[r²SCAN] Sm₂InTe (P4/mmm, tetragonal): average volume per atom = 28.6 Å^3/atom
[r²SCAN] PdCu₅Al₂ (Pbam, orthorhombic): average volume per atom = 12.5 Å^3/atom
[r²SCAN+U] Ca₃MgFe₂(CO₃)₆ (P1̄, triclinic): average volume per atom = 10.9 Å^3/atom
[r²SCAN] B2 CaPd: average volume per atom = 21.5 Å^3/atom